Calculated properties

| compound | space group | method | theoretical density [g/cc] | formation energy ΔEcp relative to the most competing phases [meV/atom] | DOS at EF [per eV per atom] |
|---|---|---|---|---|---|
| tetragonal AcCo₂Si₂ | I4/mmm | r2SCAN | 7.56 | -48 | 0.68 |